DFT results

Pd3Mn2S6 in P-3m1
functional: r2SCAN
maximum on-site magnetic moment: 4.16 μ_B
saturation magnetisation μ_0M_s: 0.00 T
min(E_non-FM) − E_FM: -64 meV per magnetic atom

Rh2O3(II)-type Fe2O3 in Pbcn
functional: r2SCAN+U
maximum on-site magnetic moment: 3.90 μ_B
saturation magnetisation μ_0M_s: 0.00 T
min(E_non-FM) − E_FM: -215 meV per magnetic atom
experiment: Fe2O3 (α, R-3c): ordered moment 4.9 μB (for Fe); Fe2O3 (γ, maghemite, spinel, Fd-3m): saturation magnetisation 0.503 T (298 K, approximate, bulk value)

Fe2Rb2O3 in Cm
functional: r2SCAN+U
maximum on-site magnetic moment: 3.22 μ_B
saturation magnetisation μ_0M_s: 0.00 T
min(E_non-FM) − E_FM: -152 meV per magnetic atom

CoFeNb2 in C2/m
functional: r2SCAN
maximum on-site magnetic moment: 2.59 μ_B
saturation magnetisation μ_0M_s: 0.25 T
min(E_non-FM) − E_FM: -11 meV per magnetic atom

Re2MoNaO6 in P-1
functional: r2SCAN
maximum on-site magnetic moment: 0.64 μ_B
saturation magnetisation μ_0M_s: 0.00 T
abs((N_↑ − N_↓)/(N_↑ + N_↓)) at E_F: 0.00 %
min(E_non-FM) − E_FM: -67 meV per magnetic atom

Rh5Ni2LaB2 in Cmmm
functional: PBEsol
remark: the magnetic order is undecided
maximum on-site magnetic moment: 0.45 μ_B
saturation magnetisation μ_0M_s: 0.00 T
abs((N_↑ − N_↓)/(N_↑ + N_↓)) at E_F: 0.00 %
min(E_non-FM) − E_FM: -1 meV per magnetic atom

Cr2Si in C2/m
functional: r2SCAN
maximum on-site magnetic moment: 2.07 μ_B
saturation magnetisation μ_0M_s: 0.00 T
abs((N_↑ − N_↓)/(N_↑ + N_↓)) at E_F: 0.00 %
min(E_non-FM) − E_FM: -62 meV per magnetic atom

Co3Pt in Pmmn
functional: r2SCAN
maximum on-site magnetic moment: 2.05 μ_B
saturation magnetisation μ_0M_s: 1.46 T
abs((N_↑ − N_↓)/(N_↑ + N_↓)) at E_F: 51 %
min(E_non-FM) − E_FM: 112 meV per magnetic atom
experiment: Co3Pt (phase not stated): saturation magnetisation 1.382 T (chemically ordered)

Mo2BiO7 in P21/m
functional: r2SCAN+U+rVV10
remark: the magnetic order is undecided
maximum on-site magnetic moment: 0.21 μ_B
saturation magnetisation μ_0M_s: 0.04 T
abs((N_↑ − N_↓)/(N_↑ + N_↓)) at E_F: 13 %
min(E_non-FM) − E_FM: 0.0 meV per magnetic atom

Ti3AuSb5 in Pnma
functional: r2SCAN+rVV10
remark: the magnetic order is undecided
maximum on-site magnetic moment: 0.38 μ_B
saturation magnetisation μ_0M_s: 0.00 T
abs((N_↑ − N_↓)/(N_↑ + N_↓)) at E_F: 0.00 %
min(E_non-FM) − E_FM: -2 meV per magnetic atom

MnBiF6 in P-1
functional: r2SCAN+U+rVV10
remark: the magnetic order is undecided
maximum on-site magnetic moment: 3.29 μ_B
saturation magnetisation μ_0M_s: 0.41 T
min(E_non-FM) − E_FM: 0.0 meV per magnetic atom

NiSi2S5 in P-1
functional: r2SCAN+rVV10
maximum on-site magnetic moment: 1.40 μ_B
saturation magnetisation μ_0M_s: 0.00 T
abs((N_↑ − N_↓)/(N_↑ + N_↓)) at E_F: 0.00 %

orthorhombic YFeO3 in Pnma
functional: r2SCAN
maximum on-site magnetic moment: 3.80 μ_B
saturation magnetisation μ_0M_s: 0.00 T
min(E_non-FM) − E_FM: -279 meV per magnetic atom
experiment: saturation magnetisation 0.0106 T (orthoferrite (perovskite), 298 K, weak net moment of canted antiferromagnet)

SnCuTi2 in I4/mcm
functional: r2SCAN
remark: the magnetic order is undecided
maximum on-site magnetic moment: 0.76 μ_B
saturation magnetisation μ_0M_s: 0.00 T
abs((N_↑ − N_↓)/(N_↑ + N_↓)) at E_F: 0.00 %
min(E_non-FM) − E_FM: -3 meV per magnetic atom

Ru4Ac8O19 in P-4
functional: PBEsol
maximum on-site magnetic moment: 1.58 μ_B
saturation magnetisation μ_0M_s: 0.00 T
min(E_non-FM) − E_FM: -49 meV per magnetic atom

Ga2Cu2O5 in P4/mmm
functional: r2SCAN
maximum on-site magnetic moment: 0.53 μ_B
saturation magnetisation μ_0M_s: 0.00 T
min(E_non-FM) − E_FM: -83 meV per magnetic atom